Relaxed structures from a DFT study of Ge on Al's site at the threading mixed (a+c) dislocation in AlN (P63mc)

They can include metastable forms and reference structures, such as a clean host or a free molecule. Learned potentials proposed many of the starting structures, and made any amorphous part.

The defect in the dipole's cell (Al335GeN336, charge +1), relaxed in r2SCAN:
672
Lattice="18.421 -18.8895 1.8583 18.7425 18.8895 -2.6399 0 0 9.9566" pbc="T T T"
N 22.887 11.66 -1.556
N 16.701 11.745 -1.474
Al 27.478 7.251 -1.416
N 19.824 11.7 -1.434
N 15.288 14.51 -1.366
Al 25.93 9.864 -1.278
N 18.455 14.421 -1.255
N 21.545 14.379 -1.291
Al 24.427 7.216 -1.084
Al 13.5 9.938 -1.142
Al 26.059 4.59 -1.044
Al 15.112 7.201 -0.996
Al 22.868 9.878 -1.007
Al 24.454 12.526 -1.03
N 20.375 17.098 -0.984
N 17.289 17.153 -0.976
Al 18.258 7.214 -0.885
Al 21.363 7.205 -0.913
Al 16.653 9.92 -0.942
Al 19.782 9.897 -0.897
Al 15.136 12.655 -0.933
Al 16.837 4.513 -0.796
Al 19.958 4.518 -0.767
Al 23.033 4.524 -0.839
Al 18.295 12.601 -0.8
Al 21.399 12.572 -0.832
Al 24.848 1.859 -0.66
Al 27.89 2.054 -0.743
Al 34.501 0.977 -0.641
Al 31.435 1.262 -0.64
Al 18.686 1.817 -0.575
Al 21.773 1.819 -0.595
Al 16.946 15.331 -0.607
Al 20.059 15.284 -0.585
Ge 29.564 -0.48 -0.477
Al 23.589 -0.879 -0.37
Al 26.635 -0.781 -0.368
N 31.901 4.705 -0.325
Al 18.894 18.008 -0.282
Al 25.459 -3.565 -0.088
Al 9.44 0.451 -0.075
Al 33.426 3.708 -0.095
N 30.389 -4.292 0.003
Al 6.548 0.776 0.05
N 7.096 4.415 -0.014
Al 3.491 0.866 0.057
Al 27.192 -6.25 0.204
Al 13.18 -3.683 0.23
Al 28.664 -3.514 0.173
N 28.957 4.692 0.306
N 8.838 7.102 0.31
Al 5.431 3.537 0.386
N 10.377 4.269 0.483
N 27.426 7.269 0.465
N 10.41 9.92 0.472
Al 30.362 -6.142 0.567
N 8.714 -4.664 0.623
Al 8.621 3.432 0.602
N 25.89 9.89 0.607
Al 11.767 -6.37 0.701
Al 30.547 4.008 0.668
Al 7.197 6.207 0.704
N 11.968 7.116 0.661
N 7.167 -7.271 0.781
N 26.049 4.569 0.836
N 24.408 7.217 0.802
N 13.522 9.945 0.775
N 32.623 -1.583 0.918
Al 29.005 6.444 0.878
N 15.128 7.191 0.917
N 22.844 9.892 0.884
N 24.404 12.564 0.858
Al 10.253 -9.014 0.967
Al 10.269 -3.872 0.989
N 13.682 4.409 0.967
Al 10.365 6.122 1.048
N 18.269 7.208 1.019
N 21.363 7.202 0.983
Al 27.463 9.026 1.034
N 16.662 9.925 0.965
N 19.775 9.906 1.003
N 15.153 12.673 0.976
Al 32.23 -3.409 1.119
N 28.002 1.983 1.137
N 16.859 4.493 1.112
N 19.979 4.504 1.133
N 23.048 4.508 1.053
N 18.28 12.622 1.102
N 21.365 12.599 1.065
Al 8.74 -6.411 1.193
N 5.812 -4.573 1.156
N 31.456 1.355 1.246
N 24.902 1.826 1.239
Al 11.94 8.969 1.206
N 29.578 -0.604 1.344
N 34.509 1.024 1.261
N 12.505 1.608 1.329
N 15.613 1.759 1.316
N 18.712 1.798 1.328
N 21.807 1.8 1.306
Al 25.973 6.36 1.306
N 20.006 15.32 1.315
N 16.902 15.358 1.298
Al 27.612 3.772 1.39
Al 13.558 6.255 1.423
Al 24.401 8.993 1.365
Al 13.521 11.777 1.372
N 7.788 -1.968 1.491
N 20.535 -0.91 1.539
N 23.621 -0.899 1.528
N 26.689 -0.831 1.518
Al 12.165 3.435 1.543
Al 22.923 6.309 1.544
Al 15.077 9.019 1.465
Al 21.327 8.992 1.55
Al 22.903 11.657 1.533
N 4.715 -1.835 1.596
N 11.319 -1.335 1.629
N 14.357 -0.999 1.634
N 17.447 -0.922 1.571
Al 34.258 -0.808 1.607
Al 24.614 3.636 1.647
Al 16.715 6.312 1.6
Al 19.837 6.311 1.635
Al 18.219 9.012 1.582
Al 16.691 11.724 1.595
Al 19.823 11.688 1.645
N 18.842 18.05 1.617
N 22.322 -14.388 1.709
N 19.205 -14.34 1.723
Al 7.375 -3.749 1.719
N 22.354 -3.618 1.744
Al 15.325 3.579 1.72
Al 15.264 14.45 1.698
N 19.252 -3.616 1.759
N 25.488 -3.588 1.818
Al 31.316 -0.495 1.782
N 9.413 0.483 1.788
Al 18.454 3.611 1.779
Al 21.551 3.61 1.757
N 33.382 3.769 1.774
Al 18.436 14.391 1.818
Al 21.533 14.357 1.793
Al 18.839 -17.983 1.94
N 16.154 -14.271 1.878
N 20.933 -11.686 1.872
N 24.081 -11.735 1.934
N 22.553 -9.018 1.94
N 20.945 -6.317 1.882
N 24.072 -6.318 1.928
N 16.179 -3.637 1.864
N 6.556 0.817 1.939
Al 23.391 0.92 1.947
Al 26.521 1.012 1.892
N 17.836 -11.645 1.967
N 19.432 -8.992 1.959
N 17.847 -6.31 1.961
Al 4.383 -3.644 1.971
Al 14.132 0.831 2.01
N 3.508 0.895 1.955
Al 17.204 0.895 1.993
Al 20.292 0.904 1.98
Al 29.714 1.723 2.028
Al 33.067 1.984 2.034
N 16.345 -8.979 2.125
N 25.698 -9.025 2.067
N 27.22 -6.261 2.114
N 13.155 -3.761 2.097
N 28.665 -3.486 2.053
Al 17.275 17.114 2.102
Al 20.353 17.07 2.092
Al 20.733 -15.298 2.21
N 14.774 -11.601 2.233
N 14.781 -6.342 2.18
Al 19.025 -1.804 2.213
Al 22.111 -1.8 2.193
Al 25.203 -1.757 2.21
Al 28.286 -1.647 2.225
Al 11.174 0.52 2.174
Al 17.668 -15.26 2.29
Al 15.952 -1.826 2.283
Al 9.483 -1.486 2.328
Al 6.336 -1.019 2.272
Al 3.233 -0.926 2.327
N 5.451 3.572 2.294
Al 19.376 -12.581 2.448
Al 22.475 -12.617 2.425
N 13.27 -8.971 2.44
Al 20.821 -4.507 2.384
Al 23.94 -4.496 2.414
Al 12.901 -1.97 2.391
N 30.383 3.652 2.424
Al 20.986 -9.902 2.513
Al 19.409 -7.199 2.526
Al 22.511 -7.211 2.502
N 30.41 -6.135 2.488
Al 17.745 -4.507 2.454
N 8.634 3.436 2.492
Al 16.323 -12.534 2.632
Al 17.903 -9.878 2.615
Al 24.107 -9.931 2.562
Al 25.649 -7.198 2.614
N 11.716 -6.343 2.58
Al 14.721 -4.551 2.65
Al 27.11 -4.423 2.577
Al 8.191 1.592 2.647
N 7.225 6.226 2.614
N 11.73 -11.59 2.657
Al 16.348 -7.202 2.689
Al 5.109 1.742 2.652
Al 2.029 1.8 2.654
Al 27.248 -9.948 2.76
N 10.204 -8.992 2.849
N 10.143 -3.662 2.762
Al 31.955 4.568 2.792
N 28.96 6.354 2.759
Al 14.844 -9.848 2.871
Al 28.801 -7.123 2.88
N 27.423 8.983 2.917
Al 13.31 -12.455 3.025
Al 13.298 -7.204 3.003
N 32.167 -3.433 2.992
Al 7.1 4.375 3.048
N 10.42 6.125 2.971
N 8.685 -6.361 3.073
Al 11.703 -4.553 3.096
Al 30.437 -4.311 3.096
N 11.973 8.961 3.123
N 25.928 6.315 3.192
Al 11.789 -9.841 3.255
N 27.526 3.672 3.261
N 13.585 6.241 3.333
N 24.368 8.97 3.254
N 13.543 11.791 3.289
Al 10.261 -7.242 3.442
N 12.145 3.447 3.435
Al 29.082 4.624 3.45
N 22.888 6.282 3.438
Al 8.809 7.087 3.37
N 15.094 9.019 3.375
N 21.31 8.984 3.446
N 22.887 11.66 3.422
N 34.21 -0.768 3.499
N 24.555 3.592 3.538
N 16.711 6.299 3.505
N 19.815 6.293 3.535
N 18.217 9.012 3.485
Al 10.381 9.909 3.533
N 16.702 11.744 3.504
N 19.824 11.7 3.545
N 7.276 -3.664 3.585
N 31.283 -0.533 3.644
N 15.304 3.559 3.626
Al 10.423 4.295 3.569
Al 27.481 7.243 3.563
N 15.29 14.506 3.614
Al 8.831 -4.622 3.741
N 18.422 3.585 3.682
N 21.507 3.578 3.655
Al 11.95 7.123 3.721
Al 25.932 9.862 3.701
N 18.454 14.422 3.723
N 21.545 14.379 3.688
N 18.853 -17.951 3.841
N 23.34 0.879 3.849
N 26.449 0.957 3.793
Al 13.499 9.939 3.836
Al 7.213 -7.25 3.88
N 4.314 -3.598 3.863
N 14.105 0.796 3.906
N 17.169 0.861 3.893
N 20.25 0.87 3.881
N 29.58 1.377 3.866
N 33.031 2.043 3.917
Al 26.062 4.587 3.937
Al 24.428 7.215 3.894
Al 24.454 12.525 3.948
Al 32.625 -1.668 3.978
N 11.155 0.55 4.05
Al 13.658 4.45 4.028
Al 15.112 7.201 3.982
Al 16.653 9.92 4.036
Al 22.869 9.877 3.971
Al 15.136 12.653 4.045
N 20.375 17.098 3.994
N 17.289 17.153 4.006
N 20.745 -15.27 4.112
N 18.985 -1.838 4.112
N 22.075 -1.833 4.094
N 25.173 -1.797 4.112
N 28.26 -1.668 4.112
Al 23.034 4.523 4.138
Al 18.258 7.214 4.093
Al 21.363 7.204 4.065
Al 19.782 9.897 4.082
Al 21.399 12.572 4.147
N 17.663 -15.229 4.186
N 15.911 -1.866 4.179
N 9.426 -1.384 4.231
N 6.277 -0.965 4.175
N 3.175 -0.879 4.228
Al 27.894 2.036 4.236
Al 16.837 4.513 4.182
Al 19.958 4.518 4.211
Al 18.294 12.601 4.178
N 19.37 -12.562 4.345
N 22.486 -12.594 4.328
Al 5.825 -4.594 4.254
N 17.703 -4.537 4.349
N 20.793 -4.529 4.284
N 23.929 -4.517 4.321
N 12.882 -2.026 4.271
Al 34.502 0.976 4.336
Al 24.853 1.853 4.312
N 20.979 -9.894 4.413
N 19.384 -7.209 4.423
N 22.504 -7.217 4.406
Al 31.446 1.218 4.362
Al 12.505 1.672 4.399
Al 15.594 1.789 4.39
Al 18.686 1.816 4.403
Al 21.774 1.818 4.382
Al 16.944 15.331 4.371
Al 20.058 15.284 4.393
N 16.295 -12.518 4.519
N 17.878 -9.874 4.507
N 24.119 -9.923 4.47
N 25.663 -7.205 4.528
N 14.66 -4.59 4.535
N 27.119 -4.443 4.489
Al 29.573 -0.471 4.472
N 8.139 1.654 4.538
Al 17.379 -17.041 4.57
N 16.302 -7.221 4.579
Al 7.736 -2.042 4.59
Al 17.428 -0.898 4.649
Al 20.509 -0.892 4.616
Al 23.591 -0.879 4.608
Al 26.657 -0.795 4.605
N 1.979 1.843 4.553
N 5.065 1.789 4.551
N 27.276 -9.954 4.677
Al 4.686 -1.868 4.674
Al 11.291 -1.214 4.724
Al 14.342 -0.956 4.71
N 31.84 4.646 4.652
Al 18.894 18.008 4.697
Al 19.245 -14.372 4.806
Al 22.345 -14.417 4.784
N 14.796 -9.874 4.759
N 28.833 -7.135 4.798
Al 19.235 -3.6 4.837
Al 22.33 -3.601 4.818
N 13.236 -12.535 4.905
N 13.24 -7.239 4.888
Al 16.177 -3.611 4.949
Al 25.457 -3.564 4.888
Al 9.44 0.451 4.903
Al 33.41 3.701 4.88
Al 16.212 -14.313 4.973
Al 20.947 -11.699 4.95
Al 24.077 -11.748 5.003
Al 19.442 -8.991 5.04
Al 22.546 -9.017 5.014
Al 17.85 -6.299 5.045
Al 20.935 -6.306 4.959
Al 24.051 -6.306 5
N 11.619 -4.634 4.965
N 30.388 -4.287 4.986
Al 6.548 0.776 5.028
Al 3.491 0.866 5.035
N 7.096 4.415 4.964
Al 17.869 -11.66 5.054
N 11.74 -9.882 5.137
Al 25.677 -9.027 5.135
Al 28.651 -3.471 5.112
Al 16.368 -8.983 5.215
Al 27.192 -6.249 5.184
Al 13.18 -3.684 5.208
Al 14.817 -11.643 5.332
N 10.204 -7.279 5.321
Al 14.801 -6.322 5.275
N 28.975 4.645 5.312
N 8.838 7.102 5.288
Al 5.43 3.537 5.364
N 27.432 7.255 5.441
N 10.409 9.921 5.45
Al 13.311 -8.985 5.536
Al 30.359 -6.136 5.544
N 10.377 4.27 5.461
N 8.714 -4.666 5.602
Al 8.621 3.432 5.58
N 11.967 7.117 5.639
N 25.892 9.885 5.585
Al 11.767 -6.372 5.68
Al 30.534 3.871 5.719
Al 7.197 6.207 5.683
Al 11.786 -11.624 5.758
N 7.167 -7.273 5.76
N 26.05 4.562 5.817
N 24.41 7.214 5.781
N 13.521 9.946 5.753
N 24.405 12.563 5.836
Al 10.255 -9.017 5.947
N 32.623 -1.593 5.889
N 13.682 4.409 5.945
Al 29.01 6.414 5.856
N 15.127 7.192 5.895
N 16.661 9.926 5.944
N 22.845 9.891 5.863
Al 10.27 -3.874 5.968
N 23.045 4.508 6.031
Al 10.365 6.122 6.027
N 18.269 7.208 5.997
N 21.363 7.202 5.961
Al 27.466 9.015 6.01
N 19.775 9.906 5.981
N 21.365 12.599 6.043
N 15.151 12.674 5.955
N 5.812 -4.573 6.134
Al 32.22 -3.42 6.081
N 27.944 1.956 6.114
N 16.858 4.493 6.09
N 19.977 4.504 6.111
N 18.279 12.622 6.08
Al 8.741 -6.412 6.172
N 34.503 1.028 6.241
N 31.452 1.355 6.247
N 24.882 1.825 6.214
Al 11.939 8.97 6.184
N 29.555 -0.518 6.346
N 12.504 1.608 6.307
N 15.612 1.759 6.294
N 18.71 1.798 6.306
N 21.8 1.8 6.284
Al 25.975 6.354 6.284
Al 24.402 8.991 6.343
Al 13.52 11.778 6.35
N 20.005 15.32 6.294
N 16.898 15.359 6.276
Al 27.607 3.747 6.374
Al 13.558 6.255 6.401
Al 15.077 9.019 6.443
N 17.325 -16.998 6.466
N 7.788 -1.968 6.47
N 17.446 -0.922 6.55
N 20.533 -0.91 6.518
N 23.614 -0.899 6.508
N 26.667 -0.828 6.499
Al 12.165 3.436 6.521
Al 22.923 6.309 6.522
Al 21.327 8.992 6.528
Al 22.903 11.656 6.511
N 4.715 -1.836 6.575
N 11.319 -1.335 6.607
N 14.356 -0.999 6.612
Al 34.255 -0.806 6.58
Al 24.609 3.635 6.624
Al 16.715 6.312 6.578
Al 19.837 6.311 6.613
Al 18.219 9.012 6.56
Al 16.69 11.725 6.574
Al 19.823 11.688 6.624
N 18.838 18.05 6.595
N 22.321 -14.388 6.688
N 19.201 -14.34 6.702
Al 7.376 -3.749 6.697
N 19.25 -3.618 6.737
N 22.353 -3.619 6.723
Al 31.317 -0.526 6.734
Al 15.325 3.579 6.698
Al 21.549 3.611 6.735
N 33.381 3.784 6.748
Al 15.26 14.451 6.674
N 16.178 -3.638 6.842
N 25.485 -3.588 6.796
N 9.413 0.483 6.766
Al 18.453 3.611 6.757
Al 18.434 14.392 6.797
Al 21.533 14.357 6.771
Al 18.84 -17.983 6.918
N 16.143 -14.275 6.858
N 20.931 -11.687 6.851
N 24.081 -11.734 6.913
N 17.83 -11.648 6.945
N 19.43 -8.994 6.937
N 22.552 -9.019 6.919
N 17.844 -6.313 6.94
N 20.944 -6.318 6.86
N 24.071 -6.319 6.906
Al 4.383 -3.644 6.949
N 6.556 0.817 6.918
N 3.508 0.895 6.933
Al 23.378 0.919 6.926
Al 26.475 1.004 6.874
Al 29.591 1.385 6.884
N 25.698 -9.024 7.046
N 28.66 -3.456 7.009
Al 14.132 0.83 6.988
Al 17.203 0.894 6.972
Al 20.288 0.904 6.958
Al 33.061 1.998 7.017
N 16.339 -8.986 7.104
N 27.222 -6.255 7.094
N 13.154 -3.762 7.075
Al 17.27 17.116 7.077
Al 20.351 17.07 7.07
Al 20.731 -15.297 7.188
N 14.757 -11.621 7.215
N 14.779 -6.345 7.159
Al 19.023 -1.805 7.191
Al 22.106 -1.802 7.171
Al 25.194 -1.762 7.185
Al 28.282 -1.62 7.152
Al 11.174 0.52 7.153
Al 17.662 -15.26 7.269
Al 15.951 -1.827 7.261
Al 9.483 -1.486 7.306
Al 6.336 -1.019 7.251
Al 3.233 -0.926 7.306
N 5.451 3.572 7.272
Al 19.373 -12.581 7.426
Al 22.475 -12.617 7.403
N 13.265 -8.977 7.418
Al 17.744 -4.509 7.433
Al 20.82 -4.508 7.362
Al 23.94 -4.498 7.391
Al 12.901 -1.971 7.37
Al 20.985 -9.902 7.492
Al 24.107 -9.93 7.54
Al 19.408 -7.2 7.504
Al 22.51 -7.212 7.48
N 30.407 -6.132 7.466
Al 27.117 -4.41 7.543
N 8.634 3.436 7.47
N 30.408 3.69 7.496
Al 16.317 -12.538 7.613
N 11.722 -11.601 7.634
Al 17.901 -9.88 7.593
Al 25.65 -7.195 7.591
N 11.715 -6.345 7.559
Al 14.721 -4.553 7.628
Al 8.191 1.591 7.625
Al 5.109 1.742 7.63
Al 2.029 1.801 7.632
N 7.225 6.226 7.592
Al 27.248 -9.947 7.739
Al 16.345 -7.206 7.667
N 10.143 -3.664 7.74
N 28.955 6.376 7.733
Al 14.837 -9.859 7.848
N 10.204 -8.997 7.828
Al 31.965 4.609 7.774
Al 28.801 -7.122 7.857
N 10.42 6.125 7.949
N 27.421 8.989 7.894
Al 13.286 -12.494 7.999
Al 13.296 -7.209 7.982
N 32.162 -3.428 7.965
Al 7.1 4.375 8.027
N 8.685 -6.363 8.051
Al 11.703 -4.554 8.074
Al 30.433 -4.307 8.068
N 11.974 8.961 8.101
Al 11.788 -9.852 8.234
N 27.522 3.673 8.24
N 25.928 6.317 8.171
N 24.367 8.971 8.232
N 13.585 6.241 8.312
Al 8.809 7.087 8.348
N 13.545 11.79 8.267
Al 10.261 -7.245 8.42
N 12.145 3.447 8.413
Al 29.071 4.644 8.403
N 22.888 6.282 8.416
N 15.094 9.019 8.353
N 21.309 8.984 8.424
N 34.197 -0.766 8.474
N 24.554 3.593 8.516
Al 10.424 4.295 8.547
N 16.711 6.299 8.483
N 19.815 6.294 8.513
N 18.217 9.012 8.463
Al 10.382 9.909 8.512
N 7.276 -3.666 8.563
N 31.282 -0.533 8.632
N 15.304 3.559 8.605
N 21.506 3.578 8.634
Al 8.831 -4.624 8.719
N 18.422 3.585 8.661
Al 11.95 7.123 8.699
N 18.851 -17.95 8.819
N 4.314 -3.599 8.841
N 23.34 0.88 8.829
N 26.446 0.963 8.782
N 29.545 1.319 8.796
Al 7.214 -7.253 8.857
N 14.105 0.796 8.884
N 17.169 0.861 8.871
N 20.25 0.87 8.86
N 33.037 2.053 8.897
Al 32.632 -1.68 8.974
N 11.155 0.551 9.028
Al 13.658 4.45 9.006
N 20.745 -15.27 9.09
N 18.985 -1.838 9.091
N 22.075 -1.834 9.072
N 25.176 -1.798 9.089
N 28.256 -1.658 9.061
N 17.663 -15.228 9.164
Al 5.825 -4.595 9.232
N 12.883 -2.025 9.249
N 15.912 -1.866 9.158
N 9.426 -1.385 9.209
N 6.276 -0.966 9.153
N 3.173 -0.88 9.206
N 19.371 -12.561 9.322
N 22.486 -12.594 9.306
N 17.704 -4.536 9.327
N 20.794 -4.529 9.262
N 23.931 -4.516 9.3
N 20.98 -9.894 9.391
N 24.119 -9.922 9.448
N 19.385 -7.208 9.401
N 22.504 -7.217 9.384
Al 12.505 1.673 9.377
Al 15.595 1.789 9.368
Al 17.377 -17.04 9.548
N 16.299 -12.514 9.498
N 17.88 -9.872 9.485
N 25.663 -7.203 9.505
N 14.661 -4.588 9.513
N 27.128 -4.434 9.464
N 8.139 1.654 9.516
N 1.979 1.843 9.531
N 5.065 1.789 9.529
N 16.304 -7.218 9.556
Al 7.736 -2.043 9.568
Al 17.428 -0.898 9.627
Al 20.509 -0.892 9.595
N 27.277 -9.954 9.655
N 14.8 -9.863 9.734
Al 4.686 -1.868 9.652
Al 11.291 -1.214 9.702
Al 14.343 -0.956 9.688
Al 19.246 -14.372 9.783
Al 22.345 -14.417 9.762
N 28.834 -7.135 9.776
Al 19.236 -3.599 9.816
Al 22.33 -3.602 9.797
Al 16.215 -14.309 9.949
N 13.245 -12.507 9.876
Al 20.948 -11.698 9.929
N 13.24 -7.235 9.866
Al 20.936 -6.305 9.938
N 11.62 -4.633 9.943
Al 16.177 -3.61 9.927
Al 17.872 -11.658 10.032
Al 24.077 -11.748 9.981
Al 19.443 -8.989 10.018
Al 22.547 -9.017 9.993
Al 17.851 -6.297 10.023
Al 24.051 -6.306 9.979
N 11.741 -9.875 10.116
Al 25.678 -9.027 10.113
Al 16.371 -8.978 10.192
Al 14.823 -11.629 10.304
N 10.203 -7.276 10.299
Al 14.802 -6.321 10.253
Al 13.313 -8.981 10.513
Al 11.787 -11.616 10.732
N 17.325 -16.998 11.445
